## gas-phase dissociative electron attachment e⁻ + Nb(O)Me2 → Nb(O)Me + CH3⁻
PBE0-D3(BJ)//ωB97X-D3(BJ) results
remark: not checked against measurements
thermochemical threshold energy at 0 K: 2.98 eV

## AlAs (aluminum arsenide), Mn_Al center
r²SCAN with HSE06 band edges results
remark: this method missed its lab check on levels
zero phonon line (electron capture at charge 0): 1.38 eV
relaxation energy (electron capture at charge 0): 0.17 eV
mean phonon energy (electron capture at charge 0): 40 meV
lower bound on the Huang Rhys factor (electron capture at charge 0): 4.2
classical barrier to nonradiative capture (electron capture at charge 0): 2.22 eV
emission width at 300 K (electron capture at charge 0): 0.24 eV

## clean (110) surface of InP, surface In atom (bonded to 3 P, and to Br of the adsorbate; 0.2 Å below the adsorbate-free surface's top heavy atom) beside reacted HBr (split into Br (on In) and H (on P)), θ = 0.68 nm⁻²
HSE06 ΔSCF on r²SCAN+rVV10 geometries results
remark: its lab check passed, but had no case like this; its calibration, in a metal, may not carry over; other products may be lower
core-level In 3d5/2 binding energy (from the vacuum level of the adsorbate-free surface, calibrated to one measured line): 448.86 eV

## gas-phase dissociative ionization e⁻ + InMe(SMe) → InMe + SMe⁺ + 2 e⁻
CCSD(T)//ωB97X-D3(BJ) results
remark: not checked against measurements
thermochemical threshold energy at 0 K: 10.73 eV

## TiSi2 (titanium disilicide) (space group #70), V_Ti–P complex, P with 7 Si and 4 Ti neighbors, one Si having left its site to become an antisite on the Ti sublattice
r²SCAN results
vibrational energy ħω of P in the fixed host (lowest of three modes): 30 meV
vibrational energy ħω of P in the fixed host (middle of three modes): 32 meV
vibrational energy ħω of P in the fixed host (highest of three modes): 37 meV

## a-InGaZnO (In:Ga:Zn = 2:1:2), O atom (bonded to 2 In and 2 Zn; 3.61 Å from the defect) at an O vacancy (charge 0; the missing O was bonded to 3 In; nearest metals In at 1.8 Å, In at 1.9 Å, In at 2.5 Å, In at 3.2 Å and Zn at 3.5 Å)
r²SCAN results
remark: such values missed their lab check; a learned potential made the glass
quadrupole coupling C_Q of ¹⁷O: 2.83 MHz
field-gradient asymmetry η: 0.28

## rutile (110) TiO2/HfO2 SL, alternating slabs of 3 and 1 cation planes, mechanically free, Pm
r²SCAN+rVV10 results
remark: not checked against measurements; the rutile cell can't hold a distortion that may lower it
mean bond length of Ti: 1.954 Å
shortest bond of Ti: 1.835 Å
effective coordination number of Ti: 5.5
largest displacement of Ti from its ideal site: 0.20 Å
mean bond length of Hf: 2.038 Å
shortest bond of Hf: 2.010 Å

## the gas-phase reaction BiH2(NHMe) → BiH2 + NHMe
PBE0-D3(BJ) results
remark: not checked against measurements
bond dissociation enthalpy at 298 K: 180.8 kJ/mol
reaction entropy at 298 K and 1 bar: 162 J/(mol K)

## Ru–Ag pair (neutral atoms, isolated), different orbitals for different spins, lowest state found
scalar-relativistic PBE0 results
remark: unlike r2SCAN's
net number of unpaired spins (1.5 Å apart): 1
net number of unpaired spins (1.6 Å apart): 1

## Al monomer on Cu(100)
transition-state theory on RPBE with r²SCAN+rVV10's prefactor results
remark: the same calculation in r2SCAN+rVV10 missed its lab check on barriers; the prefactor is assumed, and may be tenfold off
rate per path of exchange with a surface atom (25 °C): 1100 s⁻¹
rate per path of exchange with a surface atom (100 °C): 100000 s⁻¹
rate per path of exchange with a surface atom (250 °C): 1.7e+07 s⁻¹
rate per path of exchange with a surface atom (400 °C): 3e+08 s⁻¹

## gaseous TeO2Cl2, name: dichlorodioxotellurium
ωB97M-V//ωB97X-D3(BJ) results
remark: not checked against measurements
vertical ionization energy: 11.71 eV
adiabatic ionization energy: 11.05 eV
vertical electron affinity: 2.25 eV
anion vertical detachment energy: 5.37 eV

## bulk solid Ga2O3 (space group C2/m), etch reaction 1/2 Ga2O3(s) + 3 Hacac(g) → Ga(acac)3(g) + 1.5 H2O(g)
HSE06-D3(BJ)//r²SCAN+rVV10 results
remark: only r2SCAN+rVV10 has a lab check's verdict
overall reaction energy per atom removed: 0.08 eV

## ordered Ga0.125Al0.875N (space group #8), Ta_i center, alloy with an ordered atomic arrangement
DD-RSH-CAM results
remark: a lower state may be missing; spin-orbit coupling matters here, and is left out; less sure for a partly filled d or f shell; this method missed its lab check
transition level above valence band (+3/+2): 3.47 eV
transition level below conduction band (+3/+2): 2.52 eV
transition level above valence band (+2/+1): 3.89 eV
transition level below conduction band (+2/+1): 2.10 eV

## gaseous InHEt2, name: diethylhydridoindium
ωB97M-V//ωB97X-D3(BJ) results
In 5p share of the extra electron's orbital in the relaxed anion: 62 %
In 5s share of the extra electron's orbital in the relaxed anion: 16 %
C 2p share of the extra electron's orbital in the relaxed anion: 7 %
H 1s share of the extra electron's orbital in the relaxed anion: 7 %
share of the extra electron's orbital in the relaxed anion that lies outside the free atoms' occupied shells: 6 %
root-mean-square radius of the extra electron's orbital in the relaxed anion: 2.2 Å

## gas-phase dissociative electron attachment e⁻ + Ru(allyl)I(CO) → RuI(CO) + allyl⁻
B2GP-PLYP-D3(BJ)//ωB97X-D3(BJ) results
remark: not checked against measurements; a ground state's spin is unsure
thermochemical threshold energy at 0 K: 3.29 eV

## Pca21-phase ZrO2 doped with 6.25% Y and 6.25% Gd (cation-site basis) and containing 3.12% compensating O vacancies (O-site basis), zero external stress, one Zr28Y2Gd2O62 SQS supercell, one domain, index 1 for the long axis and 3 for the polar axis, pointing along P relative to fluorite
GGA-PBEsol results
remark: not checked against measurements; a more distorted form of the stress-free polar phase is lower
piezoelectric constant e33: -0.95 C/m²
piezoelectric constant e31: -0.14 C/m²
piezoelectric constant e32: -1.08 C/m²
piezoelectric constant e15: 0.03 C/m²
piezoelectric constant e24: 0.84 C/m²